Calculated properties

compound, symmetry, theory, result
triclinic C14H12CoN8, P-1, r2SCAN+rVV10, hole mass (at 14° from [10−1]) 10 m_e; hole mass (at 20° from [1−11]) 21 m_e; hole mass (at 20° from b) 42 m_e
monoclinic Sr2NbMoO6, C2/m, r2SCAN+U, hole mass (normal to the bc plane) 1.6 m_e; hole mass (along c) 3.4 m_e; hole mass (along b) 3.5 m_e
orthorhombic AcHF4, Cmcm, DFT-r2SCAN, hole mass (along c) 4.2 m_e; hole mass (along a) 4.5 m_e; hole mass (along b) 26 m_e
orthorhombic Na2TlYF8, Pmmm, DFT-r2SCAN, hole mass (along c) 2.1 m_e; hole mass (along a) 2.2 m_e; hole mass (along b) 19 m_e